Computed values

RPBE//rev-vdW-DF2 predicts that EtCpH(ads) on Ru(10-11) (EtCpH: 1-ethylcyclopentadiene) (remark: the same calculation in rev-vdW-DF2 missed its lab check on binding energies) has a Gibbs adsorption energy within the harmonic approximation at 200 °C and 10 Pa of 0.60 eV, a Gibbs adsorption energy within the harmonic approximation at 300 °C and 10 Pa of 0.91 eV and a Gibbs adsorption energy within the harmonic approximation at 400 °C and 10 Pa of 1.21 eV.

r2SCAN on r2SCAN+rVV10 geometries predicts that the reaction B-O + HCl → B-Cl + H-O of one molecule with one B-O bond in BPSG oxide with atomic ratios B/Si = 3/14 and P/Si = 2/14 (simulation cell Si<sub>28</sub>B<sub>6</sub>P<sub>4</sub>O<sub>75</sub>) (lowest value found among bonds of this type) (remark: the same calculation in r2SCAN+rVV10 missed its lab check on reaction energies; the glass is a bond-switching model; the attacked bond doesn't fully break) has a reaction energy ΔE referenced to the isolated molecule and the bare glass, negative if favorable of -0.21 eV.

transition-state theory on rev-vdW-DF2//r2SCAN+rVV10 predicts that tetrakis(dimethylamido)hafnium adsorbed on a full inhibitor layer of acetic acid (bound by AcOH + OH* → C2H3O2* + H2O; 5.7 per nm²) on wurtzite CoO(0001) with 5.7 bridging OH per nm² (a model of cobalt's native oxide) (1.40 nm² cell, gas at 10 Pa) (remark: not checked against measurements; this method nearly closes the oxide's gap; with estimated vibrations) has a log10(equilibrium coverage) of the molecularly adsorbed species at 250 °C, as a fraction of sites and with reactions neglected of -12.2.

DFT-r2SCAN gives an In atom (bonded to 6 O; 3.58 Å from the defect) at interstitial H (charge -1; as a hydroxyl; nearest metals In at 2.4 Å, In at 2.6 Å, In at 2.6 Å, In at 2.9 Å and In at 3.0 Å) in amorphous In-Zn oxide (In:Zn = 5:1) (remark: not checked against measurements; a learned potential made the glass; it may ionize in a larger cell; metals trap two of the electrons, and in HSE06 such forms are almost never as stable as charge +1; includes a lasting rearrangement of the glass; without the cell's charged background, about 0.2 eV higher per unit of positive charge; with the core hole its sign may differ) an initial-state ΔBE(In 1s) vs. the In mean in the defect-free film of -0.85 eV and an In 1s BE shift (initial state only, same atom, defective minus pristine) of -0.39 eV.